Simulation summary

GaAlSb2 (P-4m2) / an optimally tuned hybrid (PBE-based, with a spin-orbit correction) / calculated difference between the minimum direct gap and the fundamental gap with the optimally tuned hybrid functional: 0.16 eV
CdSb2O6 (P-31m, no. 162) / an optimally tuned hybrid (PBE-based, with a spin-orbit correction) / calculated difference between the minimum direct gap and the fundamental gap with the optimally tuned hybrid functional: 0.32 eV
Ca(NH2)2 (I4_1/amd, no. 141) / an optimally tuned hybrid (PBE-based) / calculated difference between the minimum direct gap and the fundamental gap with the optimally tuned hybrid functional: 0.17 eV / tuned percentage of short-range HF exchange: 37.0 % / spatial spread of the Wannier orbital on which the hybrid functional is tuned: 1.37 Å²
TlOCl (R-3m) / an optimally tuned hybrid (PBE-based, with a spin-orbit correction) / calculated difference between the minimum direct gap and the fundamental gap with the optimally tuned hybrid functional: 0.08 eV